First-principles data

r2SCAN + Landauer transport run on interstitial O at the asymmetric 52.2° grain boundary (3 -4 0)/(2 -11 10) (Σ75) in fcc Cu, site ranked 31 of 96 from the most stable by a learned potential, 1.04 solute atoms per nm² (remark: this method missed its lab check on pure metals' clean boundaries) finished: change in specific resistance relative to the clean grain boundary = 0.105 fΩ m², Sharvin-corrected specific resistance = 0.301 fΩ m², average electron reflection coefficient = 26.0 %, area-normalized Landauer conductance = 0.8642 ×10¹⁵ S/m²
ωB97M-V/SMD//B3LYP-D4 run on solution-phase oxidation by HO2⁻ of the Si–Si linkage in SiH(SiH3)F–SiH3 (a cluster mimicking silicon, with water as solvent), 3 more waters included explicitly, 1 mol dm⁻³ etchant, oxidation proceeds stepwise (remark: this method missed its lab check; the change with temperature is unreliable; rough, as its top isn't a saddle) finished: Gibbs energy of activation at 80 °C taken as the largest increase from the reactants or any preceding minimum on or off the reaction path = 35.6 kJ mol⁻¹, log10 of the Eyring rate constant per bond (s⁻¹) at 80 °C and 1 M etchant = 7.6
rev-vdW-DF2 run on bare W(110), ordered monolayer of the thiol C2H6S (R-SH → RS* + ½ H2, R = ethyl), 4.72 molecules per nm², 1 per cell (remark: this kind of calculation missed its lab check) finished: monolayer thickness (top atom of the uncoated surface to top atom of the molecules, excluding H) = 3.8 Å
B2GP-PLYP-D3(BJ)//ωB97X-D3(BJ) run on the gas-phase dissociative electron attachment e⁻ + InH2(AsH3) → InH(AsH3) + H⁻ (remark: not checked against measurements) finished: reaction threshold energy from thermochemistry at 0 K = 0.90 eV
ωB97M-V//r2SCAN+rVV10 run on AlN(10-10) fully covered by NH2 on the top Al sites and H on the top N sites, one per site, reaction N-H* + N-AlMe2* → (N)2AlMe* + CH4 (later ligand exchange; following N-H* + AlMe3 → N-AlMe2* + CH4; the grafted Al is bonded to one N and one NH2 of the surface), periodic surface cell, 0.93 nm² (remark: not checked against measurements) finished: reaction energy including product desorption = 0.72 eV, reaction energy to separated products at the most favourable site found = 0.37 eV, surface reaction energy excluding product desorption = 0.58 eV, desorption energy E_des (gaseous product) = 0.14 eV
HSE06-D3//r2SCAN+rVV10 run on atomic O adsorbed on fluorinated rutile TiO2(110), with 5.2 terminal F and 5.2 bridging F per nm², coverage of 0.87 × 10¹⁴ cm⁻² (remark: not checked against measurements; depends on the slab's thickness; the surface is metastable, as it has a lower form) finished: Ead (negative values indicate attraction to the surface) = -1.03 eV, Ead referenced to 0.5 O2 = 1.68 eV
DFT (PBEsol) run on W on Si's site in a stack of amorphous SiO2 between W(110) electrodes with 1.8 more O per nm², 2.2 Å from the electrode's outer plane at interface 1, at a site bonded to 4 O, 8.8×10¹³ per cm² (remark: one site in one model; the defect moves or rebonds away from this site; includes another atom's leaving its site; includes a wider rearrangement of the stack; not checked against measurements) finished: formation energy at the electrode's Fermi level (against bcc W and Si) = 2.37 eV
r2SCAN+rVV10//rev-vdW-DF2 run on HCO(ads) on PtSi(011) (b < a < c setting) with outermost Si layer (remark: the same calculation in rev-vdW-DF2 missed its lab check) finished: formation energy referenced to gas-phase CH4, H2O and H2 = 1.51 eV
ωB97M-V//ωB97X-D3(BJ) run on gas-phase dissociative ionization e⁻ + SiH3(dmae) → SiH3⁺ + dmae + 2 e⁻, dmae: 2-dimethylaminoethoxo (remark: not checked against measurements) finished: reaction threshold energy from thermochemistry at 0 K = 12.72 eV
r2SCAN+rVV10 run on coherently strained Ir film on clean Ti-terminated TiN(111), 2 ML thick (remark: the slab's magnetism may be an artefact) finished: work function (WF) = 5.39 eV, closest film–substrate contact to Ti, first film layer = 2.66 Å, mean Bader charge per first-layer atom = -0.63 e, top-layer spin magnetic moment per atom (Hirshfeld, absolute value) = 0.85 Bohr magnetons, d-band center of the top layer relative to the Fermi level = -1.78 eV
PBE0-D3(BJ)/SMD//B3LYP-D4 run on neutral aqueous hydrolysis of In(OH)2(H2O)–NH2 (a cluster mimicking InN) at the In–N bond, hydrolytic cleavage in neat water with 3 additional explicit waters (remark: this method missed its lab check; the metal has fewer neighbors than in many solids, so may react far more easily than its film; the metal may hold too few waters; ωB97M-V's barriers on metals are below measured ones) finished: maximum Gibbs energy rise from the reactants or any minimum to a later transition state at 25 °C = 37.5 kJ mol⁻¹, log10 of the Eyring rate constant per bond (s⁻¹) in pure water at 25 °C = 6.2
r2SCAN meta-GGA run on amorphous In-Ga-O with In:Ga = 3:1, O atom (bonded to 2 In and 1 Ga; 1.57 Å from the defect) at an O vacancy (charge +2; the missing O was bonded to 1 In and 2 Ga; nearest metals Ga at 2.1 Å, In at 2.3 Å, Ga at 2.8 Å, In at 3.4 Å and Ga at 3.4 Å) (remark: such values missed their lab check; a learned potential made the glass; includes a lasting rearrangement of the glass) finished: ¹⁷O C_Q = 5.39 MHz, quadrupole asymmetry parameter η = 0.42
TASK run on Si dangling orbital (•Si≡Ge2O) in the near-interface region of HfO2/SiO2 on (001)-oriented Si0.75Ge0.25 strained to the Si lattice, Si0.75Ge0.25 side of interface 4, the lower (001) face of Si0.75Ge0.25 against SiO2, 0.4 Å in (remark: one site in one model; the same calculation in HSE06 failed its lab check on Si and SiC) finished: disproportionation energy U_eff for 2 D^q → D^(q+1) + D^(q−1), q = 0 = 0.90 eV
HISS run on 4H-SiC [P63mc], interstitial W, net spin 1 μB at charge +1 and 0 μB at charge 0 (remark: such barriers missed their lab check, and real ones can be far lower) finished: Eb,n (classical, CC diagram, q = +1 before capture) = 0.73 eV, Marcus barrier for electron capture in charge state +1 = 0.35 eV, ΔEb for h⁺ capture (Marcus), initial charge state 0 = 2.05 eV
r2SCAN on HSE06 geometries run on elemental silicon (Si), Fe interstitial defect adjacent to a H interstitial defect, charge +1, spin 1, about Cs symmetry, nucleus: Si with 4 Si at 2.34 to 2.36 Å and 1 H at 2.41 Å, 4.63 Å from the atom with the most spin (remark: the isotropic part lacks core polarization) finished: isotropic part of the ²⁹Si hyperfine tensor = 11.2 MHz, b(²⁹Si) (A∥ = a + 2b) = 0.45 MHz
r2SCAN meta-GGA run on chlorine-on-oxygen substitutional defect in InGaZnO4 (amorphous, 270 K/ps cooling), O site, original bond lengths 1.82 Å (Ga), 2.14 Å (In), 2.32 Å (In) (remark: a learned potential made the glass; not checked against measurements; one site in one model; includes a lasting rearrangement of the glass; in a larger cell the conduction band may take its electrons) finished: (+/-) level's depth below the conduction band minimum = -0.64 eV
LDA on r2SCAN+rVV10 geometries run on free-standing (100) slab of tetragonal (P42/nmc) HfO2 with 8 cation layers, orientation given for a 3.6 × 3.6 × 5.2 Å bulk cell, excess oxygen bound as peroxide, 3 O per 37 Å² cell on each surface (remark: not checked against measurements) finished: parent bulk phase energy with the monoclinic (P21/c) bulk set to zero = 114.6 meV per cation
r2SCAN+rVV10 run on Si32C16O48H32 supercell representing OSG (SiCOH) with one CH2 bridge per three oxygen bridges, reaction Si-O + HBr → Si-Br + H-O of one molecule with one Si-O bond, reacted configuration for one typical 1.6 Å bond, starting first shell of attacked Si: 4 O, of departing O: 2 Si, starting angle at O 158° (remark: the glass is a bond-switching model; the attacked bond doesn't fully break) finished: leaving-group distance d(Si–O_lg) at the attacked Si = 1.80 Å, r(Si_attacked–Br_molecule) = 2.50 Å, separation of the migrating hydrogen from the molecule-derived bromine = 3.86 Å, distance of the transferred hydrogen atom from the leaving oxygen atom = 0.98 Å
r2SCAN meta-GGA run on HfSb (hafnium antimonide) [P2_13], structure optimized with r2SCAN finished: ρ₀ × λ, isotropic constant electron mean free path = 18.1 ×10⁻¹⁶ Ω m²
CCSD(T)//ωB97X-D3(BJ) run on gaseous Al(CF3)2, name: bis(trifluoromethyl)aluminium (remark: not checked against measurements) finished: ionisation energy (vertical) = 9.17 eV, adiabatic ionization potential with rearrangement of the cation = 4.88 eV, vertical electron affinity (VEA) = 2.22 eV, electron affinity (adiabatic) = 2.72 eV, anion VDE = 3.16 eV
r2SCAN meta-GGA run on Tl-doped SiGe (F-43m, 6.25% of Si sites substituted, 1.5×10²¹ cm⁻³), ordered alloy phase, neutral dopant superlattice, r2SCAN cell parameters of the undoped host, -43m symmetry at the dopant (remark: not checked against measurements) finished: mean nearest-neighbour distance of thallium = 2.577 Å, displacement of the Tl atom from its ideal lattice site = 0.00 Å, mean NN distance dNN of the replaced atom (undoped host) = 2.402 Å
B3LYP-D4/C-PCM with 12 explicit outer waters run on HO2⁻ dissolved in water, singlet, protonated at O; ligand, in any protonation state: peroxide finished: average number of H-bonds donated to outer-shell waters = 1, mean count of accepted hydrogen bonds from outer-sphere water = 4.7
harmonic transition-state theory on RPBE//rev-vdW-DF2 run on the reaction Ru(cod)(CO)3* → Ru(cyclo[CCH2CH2CHCHCH2CH2CH])(CO)3* + H* on Ru(0001), cod: 1,5-cyclooctadiene finished: log10 of the reactive sticking probability at 300 °C = -0.7
HSE06 hybrid DFT run on β-trisilicon tetranitride, Os substitutional on Si, spin magnetic moments of 1 and 0 μB in charge states +1 and 0, respectively (remark: such energies were too low in their lab check) finished: Eem^vert (e⁻ capture, initial q = +1) = 3.56 eV, vertical photoionization energy for electron emission from charge state 0 = 4.92 eV, Eem for hole capture at q = 0 (vertical, if radiative) = 0.85 eV, vertical photoionization energy for hole emission from charge state +1 = 2.21 eV
DD-RSH-CAM run on ScAl7N8 [Cm], interstitial P, an ordered alloy (remark: a lower state may be missing; the guest may have taken a host atom's site; an unsure finite-size correction; this method missed its lab check) finished: (5+/3+) level relative to the valence band maximum = 1.88 eV, (5+/3+) level's depth below the conduction band minimum = 4.13 eV
ωB97M-V//PBE0-D3(BJ) run on gas-phase reaction Zr(OH)3 → Zr(OH)2 + OH (remark: not checked against measurements; spin-contaminated; a ground state's spin is unsure) finished: reaction enthalpy for bond cleavage at 298 K = 551.5 kJ mol⁻¹, ΔGr at 298 K and 1 bar = 515 kJ mol⁻¹, ΔGr at 500 K and 1 bar = 490 kJ mol⁻¹, ΔGr at 700 K and 1 bar = 464 kJ mol⁻¹
r2SCAN meta-GGA run on amorphous Ga2O3 (a-Ga2O3), Ga atom (bonded to 4 O; 2.90 Å from the defect) at an O vacancy holding two H (charge +2; as one H on metal and a hydroxyl; the missing O was bonded to 3 Ga; nearest metals Ga at 1.8 Å, Ga at 1.9 Å, Ga at 2.2 Å, Ga at 2.8 Å and Ga at 2.9 Å) (remark: not checked against measurements; a learned potential made the glass; without the cell's charged background, about 0.2 eV higher per unit of positive charge; with the core hole its sign may differ) finished: Ga 1s binding energy shift without final-state effects, relative to the Ga average in the defect-free film = 0.98 eV, ΔEB(Ga 1s, initial state) with respect to the same site in the defect-free cell = 0.32 eV
a collision-limit estimate on PBE0-D3(BJ) run on gas-phase reaction SiFCl3 → SiCl3 + F (remark: not checked against measurements) finished: log10(k∞,max/s⁻¹) at 200 °C = -50.1, log10(k∞,max/s⁻¹) at 300 °C = -38.3, log10(k∞,max/s⁻¹) at 400 °C = -30.0
r2SCAN+rVV10//rev-vdW-DF2 run on reaction Rh(CH2CHCH2)3(g) + AlI3(g) + 3/2 H2(g) → RhAl(s) + 3 CH3CHCH2(g) + 3/2 I2(g) (remark: this method missed its lab check, putting depositions too far uphill) finished: ZPE-uncorrected reaction energy (electronic energies only) = -1.31 eV, free energy of reaction, ΔGr, at 200 °C and a partial pressure of 1 bar for each gas = -2.14 eV, free energy of reaction, ΔGr, at 300 °C and a partial pressure of 1 bar for each gas = -2.36 eV, free energy of reaction, ΔGr, at 400 °C and a partial pressure of 1 bar for each gas = -2.56 eV
PBE0-D3(BJ)//ωB97X-D3(BJ) run on gas-phase dissociative electron attachment e⁻ + Ga(MeCp)Me2 → GaMe2⁻ + MeCp (remark: not checked against measurements) finished: reaction threshold energy from thermochemistry at 0 K = 1.95 eV
transition-state theory on r2SCAN+rVV10 run on a-MoO3 with 4.1 OH/nm² (Mo native oxide model), H2O adsorbed on a full inhibitor layer of aniline (bound by aniline + OH* → C6H6N* + H2O; 2.7 per nm²), supercell area 1.46 nm², p_gas = 10 Pa (remark: this method missed its lab check on layers' densities and losses; one patch of a glass that a learned potential made) finished: log10 of the equilibrium fractional coverage by the intact molecule at 250 °C, ignoring reactions = -6.7
ωB97M-V/SMD//B3LYP-D4 run on the intermediate in the aqueous cleavage of the Si-O bond of Si(OH)3-OSi(OH)3 (a cluster model of SiO2) by water, no further explicit waters, etchant at 1 mol/L, associative path; at this point: adduct finished: Si–O(leaving group) Wiberg bond index = 0.56, IAO atomic charge at the Si centre = 1.90 e, partial charge on the leaving oxygen from intrinsic atomic orbital analysis = -1.04 e